Computed values

With r2SCAN meta-GGA, we obtain for C diffusion along the coincidence interface of Mo(110) with TiN(001) (domain-matched at 12:10 surface unit cells, 26.2° twist, TiN carrying strains of -1.9% and -4.1%) (remark: this method missed its lab check; an idealized interface) a C interstitial migration barrier along [-111] of 2.28 eV and a C interstitial migration barrier along [1-12] of 2.32 eV.

Calculations on C diffusion along the Σ7 (21-30)[0001] symmetric tilt grain boundary in hcp Ru with r2SCAN meta-GGA (remark: this method missed its lab check) yield a C interstitial migration barrier along [0001] of 0.72 eV and a C interstitial migration barrier along [4-510] of 1.79 eV.

With r2SCAN meta-GGA, we obtain for diffusion of carbon along a Σ7 (321)[-111] symmetrical tilt grain boundary in face-centered cubic copper (remark: this method missed its lab check) a C interstitial migration barrier along [-111] of 0.80 eV and a C interstitial migration barrier along [1-45] of 0.80 eV.

With r2SCAN+rVV10, we obtain for carbon diffusing through bulk iridium (remark: the same calculation in r2SCAN missed its lab check) an E_m of interstitial C of 1.61 eV.